{"compound": "gas-phase dissociative electron attachment e⁻ + Al(hfac) → Al + hfac⁻", "system": "hfac: hexafluoroacetylacetonato", "method": "r²SCAN-D4//ωB97X-D3(BJ)", "remark": "not checked against measurements", "thermochemical threshold energy at 0 K [eV]": 1.17}
{"compound": "wurtzite Al0.67Sc0.33N with La on 2.08% of the cation sites", "system": "stress-free, one quasi-random Al31Sc16LaN48 cell", "method": "DFT-PBEsol", "remark": "not checked against measurements", "lattice constant a [Å]": 3.285, "lattice constant c [Å]": 4.994}
{"compound": "a-SiN:H ([H] = 20 at.%, cell composition Si44N62H26)", "system": "reaction Si-H + HF → Si-F + H2 of one molecule with one Si-H bond, at one 1.49 Å bond picked as typical, with the attacked Si bonded to 1 H and 3 N, and the leaving H to 1 Si", "method": "r²SCAN+rVV10", "remark": "not checked against measurements; the glass is a bond-switching model", "energy of the molecule beside the bond before it reacts (relative to the free gas and the empty glass) [eV]": -0.54}
{"compound": "formation of Ti(N(CH3)2)Br3 and Al(N(CH3)2)2Br from TiBr4 and Al(N(CH3)2)3 via gas-phase ligand exchange", "method": "r²SCAN-D4//ωB97X-D3(BJ)", "remark": "not checked against measurements", "reaction enthalpy at 298 K [kJ/mol]": -49.1}
{"compound": "bare (100)-oriented copper surface", "system": "ordered monolayer of the amine C8H19N (R-NH2 → RNH2*, R = octyl), 4.51 molecules per nm², 2 per cell", "method": "optB88-vdW on rev-vdW-DF2 geometries", "remark": "this kind of calculation missed its lab check; such changes were mostly too negative; noisy by about 0.05 eV; not every molecule is bonded to the surface", "change in work function on coating [eV]": -1.63}
{"compound": "(Mg, Zr)-codoped w-AlN with Mg on 4.17% and Zr on 4.17% of cation sites", "system": "stress-free, one quasi-random Al44Mg2Zr2N48 cell", "method": "DFT-PBEsol", "static permittivity perpendicular to c (at fixed strain)": 8.65, "static permittivity along c (at fixed strain)": 10.67}
{"compound": "tetragonal (P42/nmc) HfO2 with La on 3.12% of the cation sites, Al on 3.12% of the cation sites and compensating vacancies on 1.56% of the O sites", "system": "stress-free, one quasi-random Hf30LaAlO63 cell", "method": "DFT-PBEsol", "remark": "not checked against measurements; the tetragonal cell is distorted, and is tetragonal only on average", "shortest edge of the pseudocubic cell [Å]": 5.071, "middle edge of the pseudocubic cell [Å]": 5.094, "longest edge of the pseudocubic cell [Å]": 5.105}
{"compound": "an extra Cu atom in amorphous Zr61Ni39", "system": "relaxed from the largest voids, mean over sites", "method": "DFT-r2SCAN", "remark": "not checked against measurements; a learned potential made the glass; some hops end in hardly any well", "solution energy at the easiest hop's saddle (against bulk Cu) [eV]": 0.70}
{"compound": "reaction Mo((CH3)3CN)2(N(CH3)2)2* → Mo((CH3)3CN)2(CH3NCH2)(N(CH3)2)* + H* on Mo(110) precovered with 9.1 NH per nm²", "system": "1.75 nm² cell", "method": "rev-vdW-DF2", "remark": "this method missed its lab check on clean surfaces' barriers; the layer rearranges into a higher form than its reference, and a lower one may exist; it binds differently on the clean surface", "energy of the transition state less that on the clean surface, both relative to the gas [eV]": 4.03}
{"compound": "ZnInGaO4", "space_group": "R3m", "system": "Y on Zn's site", "method": "DD-RSH-CAM", "remark": "a further charge may be stable; this method missed its lab check", "highest stable charge [e]": 1, "lowest stable charge [e]": 0.00}
{"compound": "InF3(01-12) surface", "system": "ligand transfer F* + AlCl(CH3)2 → Cl* + AlF(CH3)2, which hands Cl to a top In atom (originally bonded to 6 F), 1.17 nm² cell", "method": "RPBE//r²SCAN+rVV10", "remark": "r2SCAN+rVV10 missed its lab check on barriers; a higher saddle may lie on the way; a lower path may exist; other bonds change too; the barrier may be largely the molecule's release from another site; the saddle may be that of another motion", "reverse barrier (from the adsorbed products) [eV]": 1.80, "overall barrier (largest rise from any state to a later one, desorption included) [eV]": 1.47}
{"compound": "α-AlF3(01-12) at its sixfold-coordinated site", "system": "ligand transfer F* + Zn(CH3)2 → CH3* + ZnF(CH3), which hands CH3 to a top Al atom (originally bonded to 6 F), 1.92 nm² cell", "method": "ωB97M-V//r²SCAN+rVV10", "remark": "r2SCAN+rVV10 missed its lab check on barriers; a higher saddle may lie on the way; a lower path may exist; the barrier may be largely the molecule's release from another site; the saddle may be that of another motion", "activation barrier (from the adsorbed state) [eV]": 2.09, "transition-state energy (relative to the separated reactants) [eV]": 1.00, "reverse barrier (from the adsorbed products) [eV]": 0.59, "overall barrier (largest rise from any state to a later one, desorption included) [eV]": 2.09}